intermetallic AgAu2 [Immm], isolated V impurity
functional: DFT (r2SCAN)
remark: it replaces Ag
enthalpy of solution at saturation: 0.48 eV
solute misfit volume: -1.5 Å³ per solute atom
solute magnetic moment: 2.6 Bohr magnetons

nickel disilicide (NiSi2) [Fm-3m], isolated Ru impurity
functional: DFT (r2SCAN)
remark: it replaces Ni
enthalpy of solution at saturation: -0.05 eV
solute misfit volume: 3.4 Å³ per solute atom